Calculated properties

LaPdBi2 in P4/nmm, (101) surface, 8.4 Å film
functional: BLYP
remark: doubtful: it includes the strain energy of another functional's geometry
surface energy: 0.4 J/m²

Rh4CuAl3 in R-3m, No. 166, neutral Va_{Al} defect (8-fold site), 32-atom host supercell, chemical potentials taken from the elemental phases
functional: PET-OMat-S (machine-learned potential)
formation energy: 3.7 eV

Fe3Co2 in I4/mmm, neutral Fe vacancy (next to 4 Co and 4 Fe), 25-atom cell
functional: DFT (r2SCAN)
density of states within about 0.4 eV of the Fermi level: 0.382 states/eV per atom
spin polarisation near the Fermi level: -31.26 %
net spin moment of the cell: 57.28 μB
largest spin moment on one atom: 3.033 μB

Mg2Rh3In in P4/mmm, Sn substituting for In, 1 in 4
functional: PET-OMat-S (machine-learned potential)
substitution energy: -0.5 eV

Gd3InO6 in Cmc21, No. 36, neutral In_{Gd} defect (site 1 of 2), supercell size: 40 atoms
functional: DFT (PBEsol)
mean outward shift of the defect site's first shell of neighbours: -0.058 Å
largest shift of a host atom: 0.094 Å

V3P in I-4, neutral C interstitial, 32-atom cell, from the pure elements
functional: r2SCAN+D3(BJ)-ATM
formation energy: 1.0 eV

Pd3AuBi6Sb2 in R-3, No. 148, Zn_{Au} defect, 1 in every 4 substituted
functional: hybrid DFT (HSE06)
substitution energy: 0.5 eV

WMo2Se2Te4 in P3m1, S substituting for Te (site 2 of 4), 1 in 28
functional: optB88-vdW
theoretical widest gap near the Fermi level: 0.630 eV
theoretical gap between filled and empty levels: 0.630 eV